DFT-PBEsol gives the (11-20) facet of ordered ZnS0.75Te0.25 (P3m1) (d_slab = 9.8 Å) an E_vac − E_VBM of 5.29 eV.